First-principles data

[r2SCAN meta-GGA] KLi2As [R-3m]: enthalpy of formation = -0.73 eV/atom
[r2SCAN meta-GGA] ordered Sc₀.₇₅Ga₀.₂₅N [Pmmn]: calculated minimum direct energy gap = 0.890 eV
[DFT (PBEsol)] Ga₃AlPAs₃ [Pmm2], [010] axis strained uniaxially by -1.5%: lowest optical phonon frequency at Γ (imaginary shown as negative) = 66.42 cm-1
[DFT-LDA] Cd₂ZnSeTe₂ [I4̄m2]: lowest optical phonon frequency at Γ (imaginary shown as negative) = 40.05 cm-1
[PET-MAD-S 1.6 (machine-learned potential)] GaInAsSb [P3m1], under biaxial strain of +1.5% in the (112̄0) plane, other dimensions fixed: strain energy = 4.752 meV per atom, average in-plane normal stress (+ tensile, − compressive) = 1.729 GPa
[r2SCAN meta-GGA] CaIn₂PbBr₆ [R3], [0001] axis strained uniaxially by +3%: lowest optical phonon frequency at Γ (imaginary shown as negative) = 32.48 cm-1, ⟨ε∞⟩ = 3.951, long-wavelength index of refraction (isotropic average) = 1.988, Δn (ne − no) = -0.023
[HSE06 hybrid DFT] In4GaAsSb4 [Imm2], -1.2% biaxial strain in the (001) plane: calculated band-gap energy = 0.21 eV
[WC] wurtzite magnesium selenide [P6₃mc], (101̄0) biaxial strain, ε = -2.4%: calculated minimum direct energy gap = 2.468 eV [lab value: unstrained MgSe (zinc blende, F-43m): band gap = 4.05 eV (300 K)]